Simulation summary

amorphous In-Ga-Zn-O (In:Ga:Zn = 3:1:1), O atom (bonded to 2 In and 1 Ga; 2.94 Å from the defect) at an O vacancy holding one H (charge +1; as H on metal; the missing O was bonded to 3 In and 1 Zn; nearest metals In at 2.1 Å, In at 2.2 Å, Zn at 2.6 Å, In at 2.7 Å and Zn at 2.9 Å) by LAK on r2SCAN geometries (remark: such values missed their lab check; a learned potential made the glass; the sign means little, as η is near 1) => ¹⁷O quadrupole coupling C_Q (eQV_zz/h) -3.44 MHz
amorphous Ga-Zn oxide (Ga:Zn = 5:1), O atom (bonded to 3 Ga; 3.75 Å from the defect) at interstitial H (charge +1; as a hydroxyl; nearest metals Ga at 2.4 Å, Ga at 2.4 Å, Ga at 2.6 Å, Zn at 2.7 Å and Zn at 3.1 Å) by HSE06 on r2SCAN geometries (remark: such values missed their lab check; a learned potential made the glass) => ¹⁷O quadrupole coupling C_Q (eQV_zz/h) 5.72 MHz
amorphous In-Ga-Zn-O (In:Ga:Zn = 10:1:1), O atom (bonded to 3 In; 2.26 Å from the defect) at an O vacancy holding two H (charge +2; as one H on metal and a hydroxyl; the missing O was bonded to 2 In and 1 Ga; nearest metals Ga at 1.8 Å, In at 2.0 Å, In at 2.3 Å, In at 3.2 Å and In at 3.5 Å) by DFT-r2SCAN (remark: such values missed their lab check; a learned potential made the glass) => ¹⁷O quadrupole coupling C_Q (eQV_zz/h) 4.03 MHz, η_Q 0.84
Ga-Zn-O in the amorphous phase (Ga:Zn at. ratio 1:2), O atom (bonded to 1 Ga and 3 Zn; 3.06 Å from the defect) at an O vacancy with one H 2.4 Å away (charge -1; as H on metal; the missing O was bonded to 1 Ga and 3 Zn; the metals nearest to the vacant site are Zn at 1.6 Å, Ga at 1.8 Å, Zn at 2.0 Å, Zn at 2.5 Å and Zn at 3.5 Å) by LAK on r2SCAN geometries (remark: such values missed their lab check; a learned potential made the glass; metals trap two of the electrons, and in HSE06 such forms are almost never as stable as charge +1) => ¹⁷O quadrupole coupling C_Q (eQV_zz/h) 3.05 MHz
amorphous In-Ga-Zn-O (In:Ga:Zn = 1:3:6), O atom (bonded to 1 Ga and 3 Zn; 3.42 Å from the defect) at an O vacancy (charge +2; the missing O was bonded to 1 Ga and 2 Zn; nearest metals Zn at 2.3 Å, Zn at 2.4 Å, Ga at 2.5 Å, Zn at 2.9 Å and Ga at 3.0 Å) by DFT-r2SCAN (remark: such values missed their lab check; a learned potential made the glass; the sign means little, as η is near 1) => ¹⁷O quadrupole coupling C_Q (eQV_zz/h) -2.94 MHz, η_Q 0.91
low-density a-InGaZnO4 model with ρ = 5.24 g·cm⁻³, O atom (bonded to 2 In and 1 Ga; 3.35 Å from the defect) at an O vacancy with one H 3.1 Å away (charge -1; as H on metal; the missing O was bonded to 1 In, 2 Ga and 1 Zn; the metals nearest to the vacant site are Zn at 1.6 Å, In at 2.0 Å, Ga at 2.3 Å, In at 3.2 Å and Ga at 3.4 Å) by HSE06 on r2SCAN geometries (remark: such values missed their lab check; a learned potential made the glass; it may ionize in a larger cell; metals trap two of the electrons, and in HSE06 such forms are almost never as stable as charge +1) => ¹⁷O quadrupole coupling C_Q (eQV_zz/h) 6.42 MHz
amorphous-phase Ga2O3, O atom (neighbours Ga at 1.77 Å (which has 4 O), Ga at 1.90 Å (5 O), Ga at 1.97 Å (6 O); 2.58 Å from the defect) at interstitial H (charge -1; as H on metal; nearest metals Ga at 1.6 Å, Ga at 2.0 Å, Ga at 3.1 Å, Ga at 3.6 Å and Ga at 3.6 Å) by DFT-r2SCAN (remark: such values missed their lab check; a learned potential made the glass; usually not the lowest form at this charge) => ¹⁷O quadrupole coupling C_Q (eQV_zz/h) 5.05 MHz, η_Q 0.68
amorphous In-Ga-Zn-O (In:Ga:Zn = 3:2:1), O atom (bonded to 3 In and 1 Zn; 2.69 Å from the defect) at interstitial H (charge +1; as a hydroxyl; nearest metals In at 2.6 Å, In at 2.6 Å, Ga at 2.6 Å, Ga at 2.7 Å and In at 3.0 Å) by DFT-r2SCAN (remark: such values missed their lab check; a learned potential made the glass; the sign means little, as η is near 1) => ¹⁷O quadrupole coupling C_Q (eQV_zz/h) -3.02 MHz, η_Q 0.95
amorphous In-Ga-Zn oxide (In:Ga:Zn = 1:4:1), O atom (neighbours Ga at 1.88 Å (which has 4 O), Ga at 1.93 Å (4 O), In at 2.31 Å (6 O); 2.22 Å from the defect) at an O vacancy (charge +2; the missing O was bonded to 1 Ga and 2 Zn; nearest metals Ga at 2.2 Å, Zn at 2.4 Å, Zn at 2.6 Å, Ga at 3.2 Å and Ga at 3.5 Å) by HSE06 on r2SCAN geometries (remark: such values missed their lab check; a learned potential made the glass; includes a lasting rearrangement of the glass) => ¹⁷O quadrupole coupling C_Q (eQV_zz/h) -5.37 MHz, η_Q 0.83
amorphous In-Ga oxide (In:Ga = 3:1), O atom (bonded to 1 In and 2 Ga at 1.83 to 2.09 Å), defect-free, quenched sample 7 by r2SCAN with semicore states (remark: such values missed their lab check; a learned potential made the glass) => ¹⁷O quadrupole coupling C_Q (eQV_zz/h) 5.10 MHz
Ga-Zn-O in the amorphous phase (Ga:Zn at. ratio 2:1), O atom (bonded to 2 Ga and 1 Zn; 3.19 Å from the defect) at an O vacancy (charge +2; the missing O was bonded to 2 Ga and 2 Zn; nearest metals Ga at 2.1 Å, Ga at 2.3 Å, Zn at 2.4 Å, Zn at 2.7 Å and Ga at 3.6 Å) by DFT-r2SCAN (remark: such values missed their lab check; a learned potential made the glass) => ¹⁷O quadrupole coupling C_Q (eQV_zz/h) 3.69 MHz, η_Q 0.87
In-Zn-O in the amorphous phase (In:Zn at. ratio 5:1), O atom (bonded to 3 In; 3.37 Å from the defect) at interstitial H (charge +1; as a hydroxyl; nearest metals In at 2.6 Å, In at 2.7 Å, In at 2.8 Å, In at 2.9 Å and In at 3.1 Å) by HSE06 on r2SCAN geometries (remark: such values missed their lab check; a learned potential made the glass) => ¹⁷O quadrupole coupling C_Q (eQV_zz/h) 5.00 MHz